First-principles data

- Pb4TeSO10 (Cm): r2SCAN conduction-band effective mass 0.57 m₀
- intermetallic LaY4Al2(10-11) surface (R-3m), 13.5-Å-thick slab: r2SCAN WF 3.05 eV
- Co5Si (P4/mmm), (101) surface, 5.0 Å film: HSE06 magnetic moment 1.51 Bohr magnetons per atom
- intermetallic YV6Sn6 (P6/mmm): PBEsol+DMFT max. long-lived d moment (PM state) 0.282 Bohr magnetons, instantaneous d-shell moment (maximum over sites) 1.947 Bohr magnetons
- intermetallic Pd4In3 (R-3): HSE06 electronic DOS in a window of about ±0.4 eV centered on the Fermi energy 0.293 states/eV per atom
- intermetallic YRh3Sn2 (P6mm), neutral Rh monovacancy (VRh), 36-atom cell, μi = μi(pure element): PBEsol E_f 1.54 eV
- intermetallic Zr2Ni4ZnAl (P-3m1): r²SCAN-L (remark: doubtful: it includes the strain energy of another functional's geometry) ΔEf -0.53 eV atom⁻¹
- copper iron selenide (Cu3FeSe4) (P-43m), substitutional Ga on the Fe site (GaFe), site fraction 1/4: PBEsol+DMFT max. long-lived d moment (PM state) 2.237 Bohr magnetons, instantaneous d-shell moment (maximum over sites) 2.621 Bohr magnetons
- arsenic(III) oxide (C2): HSE06+D3 average layer-to-layer distance 4.585 Å
- MnAu4Ag (P4/mmm), (101) surface, 9.4 Å film: vdW-DF-C09 (remark: not the ground state) magnetic moment 0.71 Bohr magnetons per atom
- Cu2ZnSnS4 (I-4), Pd substituting for Cu (site 2 of 2), 1 in 8: HSE06 calculated width of the largest electronic gap close to EF 0.728 eV, calculated gap between the highest occupied and lowest unoccupied levels 0.000 eV
- Rb2HOBr (P21/m), (010) surface, 8.8 Å film: PET-OMAD-S (machine-learned potential) surface energy 0.21 J/m^2
- calcium aluminum fluoride (Ca2AlF8), (100) film, thickness ≈ 13 Å, indices referred to the ordered cell, Ba substituted for the outermost Ca: PBEsol (remark: doubtful: the cells may differ in a second way, such as a distortion that only some of them made, so their differences needn't come from the stated change) electronic DOS in a window of about ±0.2 eV centered on the Fermi energy 0.942 states/eV per atom
- cesium rubidium indium iodide (Cs2RbInI4) (P2/m), substitutional S on the I site (SI) (next to 3 Cs, 1 In and 2 Rb), site fraction 1/16: PBEsol net spin magnetic moment per cell 1 Bohr magnetons, maximum site-projected spin moment 0.208 Bohr magnetons
- La6RhCo2 (P-31m): r2SCAN electronic DOS in a window of about ±0.2 eV centered on the Fermi energy 0.872 states/eV per atom
- intermetallic Ru2NiCuAl4 (Pmmm): PET-OMat-S (machine-learned potential) volume per atom 13.1 Å³ per atom
- intermetallic V10Mn(100) surface (C2/m), 6.9-Å-thick slab: r2SCAN surface energy 3.00 J/m^2
- Y3Ag2Si4 (C2/m), (010) surface, 4.2 Å film: r2SCAN electronic DOS in a window of about ±0.2 eV centered on the Fermi energy 0.439 states/eV per atom
- Ba2Sr3InGa5 (P-6m2), Cd substituting for Ga (3-fold site), 1 in 20: HSE06 electronic DOS in a window of about ±0.4 eV centered on the Fermi energy 0.477 states/eV per atom
- intermetallic TaPtCuZn(110) surface (F-43m), 13.0-Å-thick slab: HSE06 calculated energy gap 0.00 eV
- intermetallic HfMn3Pt12 (P4/mmm), neutral Pt monovacancy (VPt) (site 3 of 5), 32-atom simulation cell: r2SCAN average outward movement of the atoms coordinating the defect site -0.029 Å, maximum change in position of a host atom 0.050 Å
- Ca6Zn5Ga (Cmmm), (010) surface, 15.3 Å film: SG4 electronic DOS in a window of about ±0.2 eV centered on the Fermi energy 0.726 states/eV per atom
- PdNiAuIn2 (P3m1), (11-20) surface, 8.7 Å film: BLYP WF 4.09 eV
- niobium ruthenium phosphide (NbRuP) (Pnma), (010)-oriented surface, 7.4-Å-thick slab: r2SCAN surface energy 2.71 J/m^2